* gas-phase abstraction Ni(tmeda)Cl2 + CH3 → Ni(CH3N(CH2)CH2CH2N(CH3)CH3)Cl2 + CH4, tmeda: tetramethylethylenediamine: r2SCAN-D4//ωB97X-D3(BJ) (remark: the same calculation in ωB97M-V missed its lab check on transition metals' reaction enthalpies; spin-contaminated) ΔH of reaction at 298 K -112.2 kJ/mol
* the gas-phase reaction MoHCp(CO)3 → MoH(CO)3 + Cp: ωB97M(2)//PBE0-D3(BJ) (remark: not checked against measurements; far from the other functionals) molar reaction enthalpy at 298 K 532.9 kJ/mol
* the gas-phase ligand exchange TiBr4 + Al(CH3)2Cl → TiBr3Cl + Al(CH3)2Br: CCSD(T)//ωB97X-D3(BJ) (remark: not checked against measurements) ΔH of reaction at 298 K 4.1 kJ/mol
* the gas-phase reaction TaF5 → TaF4 + F: PBE0-D3(BJ) molar reaction enthalpy at 298 K 565.1 kJ/mol, ΔrS at 298 K, 1 bar 149 J/(mol K)
* gas-phase reaction POCl3 + H2O → POCl2(OH) + HCl: ωB97M(2)//PBE0-D3(BJ) (remark: not checked against measurements) enthalpy change of the reaction at 298 K -44.5 kJ/mol
* gas-phase reaction Bi(NEt2)3 → Bi(NHEt)(NEt2)2 + C2H4: PBE0-D3(BJ) (remark: not checked against measurements) enthalpy change of the reaction at 298 K 88.2 kJ/mol, molar reaction entropy Δ_rS_m at 298 K and 1 bar 171 J/(mol K)
* gas-phase reaction Ru(C6H6)(tmm) → Ru(tmm) + C6H6, tmm: trimethylenemethane: optB88-vdW//PBE0-D3(BJ) (remark: not checked against measurements) molar reaction enthalpy at 298 K 283.4 kJ/mol
* gas-phase protolysis NiCp2 + CH3OH → Ni(CH3O)Cp + CpH: r2SCAN-D4//ωB97X-D3(BJ) (remark: the same calculation in ωB97M-V missed its lab check on transition metals' reaction enthalpies) ΔH of reaction at 298 K 95.8 kJ/mol
* the gas-phase reaction HCl + cyclo[OSiH2OSiH2] → HOSiH2OSiH2Cl, second reactant: a molecular model of a siloxane ring of two Si; surface modeled: silica: CCSD(T)//ωB97X-D3(BJ) (remark: not checked against measurements) ΔH of reaction at 298 K -118.2 kJ/mol
* gas-phase reaction WOF2 → WOF + F: ωB97M-V//PBE0-D3(BJ) molar reaction enthalpy at 298 K 587.2 kJ/mol
* gas-phase protolysis Mo(CH2CHCH2)Cp(CO)2 + N2H4 → Mo(CH2CHCH2)(NH2NH)(CO)2 + CpH: PBE0-D3(BJ)//ωB97X-D3(BJ) (remark: the same calculation in ωB97M-V missed its lab check on transition metals' reaction enthalpies) ΔH of reaction at 298 K 134.4 kJ/mol
* gas-phase reaction MoCp(CO)2(NO) → MoCp(CO)(NO) + CO: r2SCAN+rVV10//PBE0-D3(BJ) (remark: the same calculation in ωB97M-V missed its lab check; a ground state's spin is unsure) molar reaction enthalpy at 298 K 239.8 kJ/mol
* gas-phase reaction InMe2(OiPr) + H2O → InMe(OH)(OiPr) + CH4: r2SCAN-D4//PBE0-D3(BJ) (remark: not checked against measurements) enthalpy change of the reaction at 298 K -61.1 kJ/mol
* gas-phase ligand-exchange reaction Co(CH<sub>2</sub>CHCH<sub>2</sub>)(CO)<sub>3</sub> + SiH<sub>2</sub>Cl<sub>2</sub> → CoH(CO)<sub>3</sub> + SiHCl<sub>2</sub>CH<sub>2</sub>CHCH<sub>2</sub>: PW6B95-D3(BJ)//ωB97X-D3(BJ) (remark: not checked against measurements) ΔH of reaction at 298 K 46.9 kJ/mol
* gas-phase ligand-exchange reaction TiBr<sub>4</sub> + BCl<sub>3</sub> → TiBr<sub>3</sub>Cl + BBrCl<sub>2</sub>: PW6B95-D3(BJ)//ωB97X-D3(BJ) (remark: not checked against measurements) ΔH of reaction at 298 K 13.4 kJ/mol
* gas-phase ligand-exchange reaction MoCl<sub>4</sub> + AlH<sub>3</sub> → MoHCl<sub>3</sub> + AlH<sub>2</sub>Cl: r2SCAN-D4//ωB97X-D3(BJ) (remark: not checked against measurements) ΔH of reaction at 298 K -53.4 kJ/mol
* gas-phase reaction WOI3 → WI3 + O: rev-vdW-DF2//PBE0-D3(BJ) (remark: not checked against measurements) molar reaction enthalpy at 298 K 746.9 kJ/mol
* gas-phase silylation reaction NbF<sub>5</sub> + SiH<sub>4</sub> → Nb(SiH<sub>3</sub>)F<sub>4</sub> + HF: ωB97M-V//ωB97X-D3(BJ) (remark: not checked against measurements) ΔH of reaction at 298 K 158.1 kJ/mol, Gibbs free energy of the products relative to the reactants at 100 °C and 1 bar 149.0 kJ/mol, Gibbs free energy of the products relative to the reactants at 200 °C and 1 bar 146.5 kJ/mol, Gibbs free energy of the products relative to the reactants at 300 °C and 1 bar 143.8 kJ/mol, Gibbs free energy of the products relative to the reactants at 400 °C and 1 bar 141.1 kJ/mol
* the gas-phase protolysis TaBr5 + N2H4 → Ta(NH2NH)Br4 + HBr: PBE0-D3(BJ)//ωB97X-D3(BJ) (remark: the same calculation in ωB97M-V missed its lab check on transition metals' reaction enthalpies) ΔH of reaction at 298 K -29.5 kJ/mol
* gas-phase reaction MoOCl4 + HOSiH2OSiH2OH → MoO(OSiH2OSiH2OH)Cl3 + HCl, second reactant: a molecular model of a pair of neighbouring silanols; surface modeled: silica: PW6B95-D3(BJ)//ωB97X-D3(BJ) (remark: not checked against measurements; the new group bends back onto the metal, which a surface may not allow) ΔH of reaction at 298 K -60.5 kJ/mol
* gas-phase formation of SiH<sub>2</sub>INHNH<sub>2</sub> and HI from SiH<sub>2</sub>I<sub>2</sub> and N<sub>2</sub>H<sub>4</sub> by protonolysis: ωB97M-V//ωB97X-D3(BJ) ΔH of reaction at 298 K 8.5 kJ/mol, Gibbs free energy of the products relative to the reactants at 100 °C and 1 bar 11.4 kJ/mol, Gibbs free energy of the products relative to the reactants at 200 °C and 1 bar 11.9 kJ/mol, Gibbs free energy of the products relative to the reactants at 300 °C and 1 bar 12.3 kJ/mol, Gibbs free energy of the products relative to the reactants at 400 °C and 1 bar 12.5 kJ/mol
* the gas-phase reaction cyclo[C(CH(CH3)2)CH2CH2CH(CH3)CH2CH] → cyclo[C(CH(CH3)2)CHCH2CH(CH3)CHCH] + H2: ωB97M-V//PBE0-D3(BJ) (remark: not checked against measurements) molar reaction enthalpy at 298 K 119.9 kJ/mol
* gas-phase reaction NH3 + Si(OH)3(Si(OH)3) → SiH(OH)3 + Si(OH)3(NH2), second reactant: a molecular model of an oxygen vacancy, which is an Si-Si bond; surface modeled: silica: CCSD(T)//ωB97X-D3(BJ) (remark: not checked against measurements) ΔH of reaction at 298 K -94.5 kJ/mol
* gas-phase silylation reaction Co(CH<sub>2</sub>CHCH<sub>2</sub>)(CO)<sub>3</sub> + SiH<sub>2</sub>Cl<sub>2</sub> → Co(SiHCl<sub>2</sub>)(CO)<sub>3</sub> + CH<sub>3</sub>CHCH<sub>2</sub>: PW6B95-D3(BJ)//ωB97X-D3(BJ) (remark: not checked against measurements) ΔH of reaction at 298 K 10.1 kJ/mol